Computed values

With r2SCAN, we obtain for the 193Ir Mössbauer spectrum of CsIrTeO6 (space group Imma) an isomer shift against Ir metal (Ir) of -0.20 mm/s, a quadrupole splitting (Ir) of -4.95 mm/s, a field gradient Vzz (Ir) of -31.4 ×10²¹ V/m² and a field gradient's asymmetry (Ir) of 0.36.
Calculations on 193Ir Mössbauer spectroscopy of Y5Ir2Pb (space group I4/mcm) with r2SCAN yield an isomer shift against Ir metal (Ir) of 2.37 mm/s, a quadrupole splitting (Ir) of -1.95 mm/s, a field gradient Vzz (Ir) of -12.4 ×10²¹ V/m² and a field gradient's asymmetry (Ir) of 0.37.
Calculations on the 193Ir Mössbauer spectrum of Lu3IrO7 (space group P21/m) with r2SCAN yield an isomer shift against Ir metal (Ir) of 0.14 mm/s, a quadrupole splitting (Ir) of 3.03 mm/s, a field gradient Vzz (Ir) of 18.5 ×10²¹ V/m² and a field gradient's asymmetry (Ir) of 0.61.
With r2SCAN+rVV10, we obtain for the 193Ir Mössbauer spectrum of Ba2SrIr (space group Cmcm) an isomer shift against Ir metal (Ir) of 2.36 mm/s, a quadrupole splitting (Ir) of -0.40 mm/s, a field gradient Vzz (Ir) of -2.35 ×10²¹ V/m² and a field gradient's asymmetry (Ir) of 0.84.
With r2SCAN, we obtain for 193Ir Mössbauer spectroscopy of Bi2IrO6 (space group P42/mnm) an isomer shift against Ir metal (Ir) of -0.03 mm/s, a quadrupole splitting (Ir) of 2.69 mm/s, a field gradient Vzz (Ir) of 17.4 ×10²¹ V/m² and a field gradient's asymmetry (Ir) of 0.10.
Calculations on 193Ir Mössbauer spectroscopy of pyrochlore Ca2Ir2O7 with r2SCAN yield an isomer shift against Ir metal (Ir) of -0.24 mm/s and a field gradient's asymmetry (Ir) of 0.01.
Calculations on 193Ir Mössbauer spectroscopy of PdGeIrO6 (space group P-31c) with r2SCAN yield an isomer shift against Ir metal (Ir) of -0.17 mm/s, a quadrupole splitting (Ir) of 1.97 mm/s, a field gradient Vzz (Ir) of 12.7 ×10²¹ V/m² and a field gradient's asymmetry (Ir) of 0.00.
Calculations on the 193Ir Mössbauer spectrum of CsLi6IrO6 (space group R-3m) with r2SCAN yield an isomer shift against Ir metal (Ir) of -0.20 mm/s, a quadrupole splitting (Ir) of 4.33 mm/s, a field gradient Vzz (Ir) of 28.1 ×10²¹ V/m² and a field gradient's asymmetry (Ir) of 0.05.